Ca2ZrTiO6 (R3m) | revTPSS (remark: doubtful: it includes the strain energy of another functional's geometry) | E_form: -3.15 eV atom⁻¹
HfZr2CN2 (P3m1) | PBE+rVV10L (remark: doubtful: it includes the strain energy of another functional's geometry) | E_form: -1.60 eV atom⁻¹
monoclinic ordered GaP₀.₅Sb₀.₅ (Cm, monoclinic) | PET-OMat-S (machine-learned potential) | E_form: 0.05 eV atom⁻¹
Na3PS2Se2 (Cc), Cc order | MACE-MPA-0 (machine-learned potential) (remark: doubtful: the cells may differ in a second way, such as a distortion that only some of them made, so their differences needn't come from the stated change) | E_form: -0.83 eV atom⁻¹
Ta3WC4 (C2/m), C2/m order with 46% unlike pairs | PW91 (remark: doubtful: it includes the strain energy of another functional's geometry) | E_form: -0.46 eV atom⁻¹
δ-Al₃Pd₂ | PBE | E_form: -0.76 eV atom⁻¹
GaB5N5Sb (P3m1) | PET-OMat-S (machine-learned potential) (remark: doubtful: it includes the strain energy of another functional's geometry) | E_form: -0.10 eV atom⁻¹
monoclinic copper stannate (C2/m, monoclinic) | PBE | E_form: -1.10 eV atom⁻¹
hexagonal NbCo₆Ge₆ (P6/mmm, hexagonal) | LDA (remark: doubtful: it includes the strain energy of another functional's geometry) | E_form: -0.33 eV atom⁻¹
trigonal NiPd (P-3m1, trigonal) | SevenNet-l3i5 (machine-learned potential) | E_form: 0.08 eV atom⁻¹
orthorhombic ordered Sn₀.₅Si₀.₅O₂ (Pmma, orthorhombic) | MACE-MPA-0 (machine-learned potential) | E_form: -2.11 eV atom⁻¹
tetragonal ordered Mg₀.₂Cd₀.₈O (I-4, tetragonal) | RPBE (remark: doubtful: it includes the strain energy of another functional's geometry) | E_form: -1.19 eV atom⁻¹
tetragonal TaRuCoAl (P4mm, tetragonal) | MS2 (remark: doubtful: it includes the strain energy of another functional's geometry) | E_form: -0.48 eV atom⁻¹
orthorhombic BaCaZr₂O₆ (Amm2, orthorhombic) | LDA (remark: doubtful: it includes the strain energy of another functional's geometry) | E_form: -3.63 eV atom⁻¹
monoclinic GaAlO₃ (Cm, monoclinic) | vdW-DF2 | E_form: -2.68 eV atom⁻¹
rutile vanadium dioxide (P4₂/mnm, tetragonal) | PBE | E_form: -2.34 eV atom⁻¹ [experiment: formation enthalpy = -2.46 eV/atom (tetragonal)]
monoclinic Ge₄HfSnO₈ (P2/m, monoclinic) | MACE-MPA-0 (machine-learned potential) (remark: doubtful: it relaxed to a cell whose proportions differ from the given one's by over 8%) | E_form: -1.86 eV atom⁻¹
Ni3Pb2S2 (R-3m) | r2SCAN | E_form: -0.39 eV atom⁻¹
YScGaN3 (P3m1) | LDA (remark: doubtful: it includes the strain energy of another functional's geometry) | E_form: -1.48 eV atom⁻¹
trigonal CaGaGeH (P3m1, trigonal) | PET-OMat-S (machine-learned potential) | E_form: -0.43 eV atom⁻¹
orthorhombic Er₂Fe₂RhSn₅ (Ibam, orthorhombic) | PBE | E_form: -0.32 eV atom⁻¹
tetragonal LaYPt₄Pb₄ (P4mm, tetragonal) | PBEsol | E_form: -0.44 eV atom⁻¹
orthorhombic Hf₂CSi (Imm2, orthorhombic) | WC | E_form: -0.36 eV atom⁻¹
monoclinic MgZn₂O₃ (Cm, monoclinic), Cm site ordering, fraction of unlike pairs = 39% | rVV10 (remark: doubtful: it includes the strain energy of another functional's geometry) | E_form: -1.99 eV atom⁻¹